Compound; Case; Method; Remark; net QTAIM charge of the adsorbate [e]; ΔWF on adsorption [eV]; Absolute value of the Hirshfeld magnetic moment on the adsorbate [μ_B]
OH adsorbed on TiN(111), with a full layer of O in the places of the next N; coverage 1.08 per nm², intact; r2SCAN+rVV10; "an idealized termination; a bond of the surface opens"; -0.53; -0.78; 0.00